{"compound": "InAsSe₃", "space_group": "C2/m", "system": "conduction-band electrons", "method": "HSE06 + spin-orbit coupling", "absolute Seebeck coefficient S(T = 900 K) at doping level N = 1e+18 cm⁻³ [μV/K]": -432, "absolute Seebeck coefficient S(T = 900 K) at doping level N = 1e+19 cm⁻³ [μV/K]": -367, "absolute Seebeck coefficient S(T = 900 K) at doping level N = 1e+20 cm⁻³ [μV/K]": -182}